Simulation summary

Ca₂CoCuN (P4/mmm, #123) / r2SCAN / plasma frequency 3.29 eV / RMS Fermi velocity 4.20 ×10⁵ m/s / λ × ρ_0 20.3 ×10⁻¹⁶ Ω m² / minimum plasma frequency 3.11 eV / highest plasma frequency ω_p in any direction 3.61 eV / best-axis ρλ 19.8 ×10⁻¹⁶ Ω m²
K₅Pu₃O₁₂ (P-62m, #189) / HSE06 / calculated band-gap energy 0.00 eV
MgNiSn₃ (C2/m, #12) / r2SCAN / 3d orbital population per Ni atom (occupied states) 9.0 / nickel 3d band centre (filled states only, Fermi level at zero) -2.13 eV / 5s orbital population per Sn atom (occupied states) 1.7 / tin 5s band centre (filled states only, Fermi level at zero) -7.09 eV / 5p orbital population per Sn atom (occupied states) 2.7 / tin 5p band centre (filled states only, Fermi level at zero) -3.21 eV
Rh₄Zn₂GaSn (P4/mmm, #123) / r2SCAN / unscreened Drude plasma energy 4.79 eV / lowest bare plasma energy over all polarisations 4.71 eV / lowest volume plasmon energy E_p 18.32 eV / total solar absorptance of an opaque surface 47 % / visible light transmittance of a 10 nm film 24 % / width of the hyperbolic region 0.00 eV
La₂Ir₅P₃ (Ibam, #72) / r2SCAN / average La Bader charge 1.64 e / average Ir Bader charge -0.58 e / average P Bader charge -0.12 e
Sc₄MgCuGa₂ (R-3m, #166) / r2SCAN / magnitude of the Cu quadrupole coupling constant 10.5 MHz / highest pure quadrupole resonance frequency of copper 5.24 MHz / electric field gradient V_zz at Ga 0.42 ×10²¹ V/m² / asymmetry parameter η of the Ga EFG tensor 0.00 / magnitude of the Ga quadrupole coupling constant 1.73 MHz / highest pure quadrupole resonance frequency of gallium 0.864 MHz
Hg2BrCl (I4mm) / r²SCAN+rVV10 / atomic volume 28.4 Å3/atom
Zr₃Ni₄Si₄ (Immm, #71) / r2SCAN / atomic volume 14.2 Å3/atom
Fe2Nb5VSe20 (Pm) / r²SCAN+rVV10 / atomic volume 21.8 Å3/atom
CuFeSe4 (P21/c) / r2SCAN / volume scaling exponent of the magnetic moment 0.68 / bulk modulus −V(∂P/∂V) 64.7 GPa
Sr₆N₂Te₃ (I4/mmm, #139) / r²SCAN+rVV10 / shear modulus μ 22.2 GPa / E-modulus 56.4 GPa / lateral contraction ratio ν 0.27 / ρ 4.64 g/cm³ / bulk modulus −V(∂P/∂V) 41.1 GPa / universal anisotropy factor A_U 0.59
IrAgZn₄ (C2/m, #12) / r2SCAN / plasma frequency 6.28 eV / RMS Fermi velocity 8.68 ×10⁵ m/s / λ × ρ_0 11.2 ×10⁻¹⁶ Ω m² / minimum plasma frequency 5.75 eV / highest plasma frequency ω_p in any direction 6.74 eV / best-axis ρλ 9.91 ×10⁻¹⁶ Ω m²
Yb₂Au (Pnma, #62) / r2SCAN / unscreened Drude plasma energy 2.32 eV / lowest bare plasma energy over all polarisations 1.88 eV / lowest volume plasmon energy E_p 4.04 eV / width of the transparency window above the plasmon 0.00 eV / plasmonic figure of merit −ε′/ε″ at 633 nm 0.24 / total solar absorptance of an opaque surface 39 %
Cs₂CaV₂O₇ (P2₁/c, #14) / r²SCAN + spin-orbit coupling / spin-splitting energy ΔE (VB) 0.00 meV / linear-in-k valence-band spin-splitting parameter 0.00 eV Å / SOC-induced conduction-band spin splitting 0.00 meV / spin-splitting strength α in the conduction band 0.00 eV Å
C₉H₁₀Br₃NO (P-1, #2) / r²SCAN+rVV10 / band gap pressure coefficient -1.8 meV/GPa / calculated derivative of the band gap with respect to ln V 0.02 eV / calculated dE_g^dir/d ln V -0.17 eV / bulk modulus −V(∂P/∂V) 13.5 GPa
MnCoPdAl (F-43m, #216) / r2SCAN / ε′(633 nm) 7.3 / absorptive part ε_2 of the complex permittivity for 633 nm light 22
C₁₀H₆CdN₁₀O₆ (C2/c, #15) / r²SCAN+rVV10 / shear modulus μ 7.4 GPa / E-modulus 19.7 GPa / lateral contraction ratio ν 0.33 / ρ 2.15 g/cm³ / bulk modulus −V(∂P/∂V) 18.7 GPa / universal anisotropy factor A_U 1.4
MoGaAl (P1, #1) / r2SCAN / CIE L* 76 / redness (a*) -1 / CIELAB b* (+ yellow, − blue) 4 / CIELAB chroma C* 5
C20H22F4O6S2 (C2) / r²SCAN+rVV10 / shear modulus μ 4.8 GPa / E-modulus 12.9 GPa / lateral contraction ratio ν 0.35 / ρ 1.60 g/cm³ / bulk modulus −V(∂P/∂V) 13.3 GPa / universal anisotropy factor A_U 1.1
Zr₃Ru (Cmcm, #63) / r2SCAN / ε′(633 nm) 0.78 / absorptive part ε_2 of the complex permittivity for 633 nm light 23
Fe₂Ti₃P₆O₂₄Te (P1, #1) / r²SCAN+U / density of states effective mass for electrons 12 mₑ / N_C (300 K) 1.1e+21 cm^-3 / energy separation to the next conduction band of the same spin 0.13 eV / ΔE from CBM to opposite-spin CBM 0.16 eV / hole DOS mass m_dh 16 mₑ / valence band effective density of states N_v at 300 K 1.5e+21 cm^-3
LaAgZnF6 (P42nm) / r2SCAN / nearest-neighbour Zn–F distance 2.01 Å / nearest-neighbour La–F distance 2.33 Å / nearest-neighbour Ag–F distance 2.39 Å
BaAg₂SnAs (I4mm, #107) / r²SCAN+rVV10 / average Bader volume of Ba 26.8 Å³ / average Bader volume of Ag 22.2 Å³ / average Bader volume of Sn 26.1 Å³ / average Bader volume of As 26.6 Å³
Ca₂Pt₃Al₄Ge (P-4m2, #115) / r2SCAN / average Bader volume of Ca 13.7 Å³ / average Bader volume of Pt 35.1 Å³ / average Bader volume of Al 7.9 Å³ / average Bader volume of Ge 25.0 Å³